Crystal; Space group; Case; Theory; Work function [eV]
Ca2Ni; Cmcm, No. 63; (100) facet, t_film = 8.3 Å; DFT-r2SCAN; 2.75
Zr3C2; R-3m, No. 166; (11-20) facet, t_film = 5.0 Å; r2SCAN+SOC; 3.07
HfTiMoNi; P4mm, No. 99; (110) facet, t_film = 4.5 Å; DFT-HSE06; 4.15
Na2Cu2CrTe4; C2/m, No. 12; (010) facet, t_film = 7.9 Å; DFT-r2SCAN; 4.44
Ru4CoAl5; P4/mmm, No. 123; (110) facet, t_film = 8.3 Å; HSE12; 4.86
TiCuB; Cmcm, No. 63; (001) facet, t_film = 4.5 Å; DFT-r2SCAN; 4.18
trinickel silicide; Pm-3m, No. 221; (311) facet, t_film = 4.2 Å; DFT-PBEsol; 4.98
ordered Ba0.5Ca0.5Au; P4/mmm, No. 123; (110) facet, t_film = 5.3 Å; AM05; 1.51